First-principles data

[r²SCAN] cubic molybdenum in Im-3m, #229, freestanding 2.9-nm-thick (110)-oriented thin film, 13 ML thick: N(EF) = 0.620 states/(eV atom)
[r2SCAN+rVV10] SiO2(101) (α-cristobalite, 4.9 single silanols/nm²), band of the C-H stretch of CH bonded to two C and Hf (5 modes per cell) at the reacting site after the step O-H* + HfCp(NMe2)3 → O-Hf(C5H5)(NMe2)2* + HNMe2, computational cell 1.6 nm² in area (remark: not checked against measurements; the product may have lower forms): infrared intensity per cell for polarization perpendicular to the surface = 5.1 km/mol
[rev-vdW-DF2] solid Ga2(tBu-dad)2H2, crystalline molecular solid, P21/c, 2 formula units per primitive unit cell, crystallographic disorder removed in the model: average gallium–nitrogen bond length = 1.997 Å, shortest intermolecular hydrogen–hydrogen contact distance = 2.21 Å, nearest C–H distance between neighboring molecules = 2.88 Å, shortest intermolecular carbon–carbon contact distance = 3.70 Å
[GGA-PBEsol] single SnSe sheet adopting the SnS crystal structure, biaxial strain of +4%, optimized from a polar starting geometry (remark: not checked against measurements): armchair-direction 2D stress (positive in tension) = 1.57 N/m, in-plane 2D stress along zigzag (negative if compressive) = 2.27 N/m
[r²SCAN] tetragonal Cu1 Ti2 in I4/mmm, #139, r2SCAN-relaxed structure: a-axis ρ₀λ figure of merit in the constant-mean-free-path approximation = 15.2 ×10⁻¹⁶ Ω m², ρ₀λ product along c (constant mean free path approximation) = 22.2 ×10⁻¹⁶ Ω m², ρ×λ figure of merit (constant mean free path, from the isotropic average of the conductivity tensor) = 16.9 ×10⁻¹⁶ Ω m²
[HSE06 on r2SCAN geometries] InAs:Ge (F-43m, N_Ge = 5.6×10²⁰ cm⁻³, 3.12% of In sites), non-SOC calculation, ordered array of charge-neutral dopants, undoped r2SCAN+rVV10 cell parameters (remark: this method missed its lab check): computed bandgap shift of the undoped host with the same number of added electrons and a uniform compensating background = -0.036 eV
[PBEsol + non-self-consistent spin-orbit coupling on rescaled r2SCAN geometries] tetragonal niobium arsenide in I4_1md, #109, freestanding 0.45-nm-thick (112)-oriented thin film, Nb-terminated upper face, dissimilar lower face, 4 atomic layers, I ∥ [1-10] at 300 K (remark: not checked against measurements): ballistic Landauer conductance per unit width at μ − EF = -0.2 eV = 2.80 G₀/nm, ballistic Landauer conductance per unit width at μ − EF = -0.1 eV = 1.41 G₀/nm, ballistic Landauer conductance per unit width at μ − EF = +0.1 eV = 0.875 G₀/nm, ballistic Landauer conductance per unit width at μ − EF = +0.2 eV = 1.74 G₀/nm
[LAK on r2SCAN geometries] low-density amorphous InGaZnO4 (5.53 g/cm³), O atom (bonded to 1 In and 2 Ga; 3.84 Å from the defect) at interstitial H (charge +1; as a hydroxyl; nearest metals Zn at 2.5 Å, Ga at 2.7 Å, In at 2.8 Å, Zn at 2.9 Å and Zn at 3.0 Å) (remark: such values missed their lab check; a learned potential made the glass): ¹⁷O quadrupole coupling C_Q (eQV_zz/h) = 5.01 MHz